First-principles data

At the PET-OMAD-S (machine-learned potential) level, Ga3SbB2N6 (P3m1) (remark: doubtful: it includes the strain energy of another functional's geometry) shows a formation energy of 0.15 eV atom⁻¹.

According to GGA-PBE, Zn3Cd3S5Te (#156) has a formation energy of -0.63 eV atom⁻¹.

At the PBE+D3(BJ) level, SnCdO2 (#107) shows a formation energy of -1.13 eV atom⁻¹.

According to SevenNet-l3i5 (machine-learned potential), HfSi3N4 (#123) (remark: doubtful: it relaxed to a cell whose proportions differ from the given one's by over 8%) has a formation energy of -0.25 eV atom⁻¹.

At the revPBE level, Hg2Mn6CN (#123) (remark: doubtful: it includes the strain energy of another functional's geometry) shows a formation energy of -0.17 eV atom⁻¹.

According to GGA-PBE, Bi2Ag3Ni3 (#6) has a formation energy of 0.18 eV atom⁻¹.

According to GGA-PBEsol, Ti2HfPb3O9 (#99) (remark: doubtful: it includes the strain energy of another functional's geometry) has a formation energy of -2.40 eV atom⁻¹.

According to WC, NiCo2Rh (#123) (remark: doubtful: it includes the strain energy of another functional's geometry) has a formation energy of 0.07 eV atom⁻¹.

At the optB86b-vdW level, zinc silicon nitride (ZnSiN2) (#187) shows a formation energy of 0.28 eV atom⁻¹.

At the PET-OMat-S (machine-learned potential) level, Nb2HfCN2 (#12) shows a formation energy of -1.11 eV atom⁻¹.

At the TPSS level, CrTiPb2O6 (#123) (remark: doubtful: it includes the strain energy of another functional's geometry) shows a formation energy of -1.97 eV atom⁻¹.

At the PET-OMat-S (machine-learned potential) level, Cr2ZrN3 (#164) shows a formation energy of -0.85 eV atom⁻¹.

According to vdW-DF-cx, TiGe3O8 (#71) (remark: doubtful: it includes the strain energy of another functional's geometry) has a formation energy of -2.07 eV atom⁻¹.

According to GGA-PBEsol, Ta2YCs2O8 (#123) (remark: doubtful: it includes the strain energy of another functional's geometry) has a formation energy of -2.53 eV atom⁻¹.

At the optB86b-vdW level, TiZrSiGe (#25) (remark: doubtful: it includes the strain energy of another functional's geometry) shows a formation energy of -0.56 eV atom⁻¹.

At the GGA-PBEsol level, ordered AlAs0.25Sb0.75 (#65) shows a formation energy of 0.13 eV atom⁻¹.

At the GGA-PBE level, β-Sn3N4 (P63/m) (remark: doubtful: it includes the strain energy of another functional's geometry) shows a formation energy of 0.32 eV atom⁻¹.

According to r²SCAN+rVV10, lead indium tantalate (Pb2InTaO6) (#123) has a formation energy of -2.06 eV atom⁻¹.

According to vdW-DF-cx, Re2FeCu (Pmm2) (remark: doubtful: it includes the strain energy of another functional's geometry) has a formation energy of 0.23 eV atom⁻¹.

At the RPBE level, RuRhCo2 (R-3m) (remark: doubtful: it includes the strain energy of another functional's geometry) shows a formation energy of 0.19 eV atom⁻¹.

According to MACE-MPA-0 (machine-learned potential), Nb7TaC4N4 (#5) has a formation energy of -0.61 eV atom⁻¹.

According to LDA, NiCrB8 (#12) (remark: doubtful: it includes the strain energy of another functional's geometry) has a formation energy of -0.04 eV atom⁻¹.

At the revPBE+D3(BJ) level, CdS (P63/mmc) (remark: doubtful: it includes the strain energy of another functional's geometry) shows a formation energy of -0.63 eV atom⁻¹. Measurements on CdS (ZnS type) find a formation enthalpy of -162 kJ/mol.

According to GGA-PBE, SiWO5 (Pm) has a formation energy of -2.17 eV atom⁻¹.

According to revPBE, ordered In0.5Al0.5Sb (#115) (remark: doubtful: it includes the strain energy of another functional's geometry) has a formation energy of -0.17 eV atom⁻¹.

At the rev-vdW-DF2 level, Pb4Sn2C3Ge3 (#156) shows a formation energy of 0.81 eV atom⁻¹.

According to vdW-DF-cx, NiCoC2O6 (#148) (remark: doubtful: it includes the strain energy of another functional's geometry) has a formation energy of -1.29 eV atom⁻¹.

At the SCAN level, NiCoFe (#107) (remark: doubtful: it includes the strain energy of another functional's geometry) shows a formation energy of -0.06 eV atom⁻¹.

According to MACE-MPA-0 (machine-learned potential), ZnMg3S2Se2 (#156) has a formation energy of -1.16 eV atom⁻¹.

At the GGA-PBE level, GaVCSi (P3m1) shows a formation energy of 0.58 eV atom⁻¹.

According to r²SCAN+D3(BJ), ordered ReS1.5Se0.5 (#164) has a formation energy of -0.33 eV atom⁻¹.

According to GGA-PBE, In8P5Sb3 (Pm) has a formation energy of -0.14 eV atom⁻¹.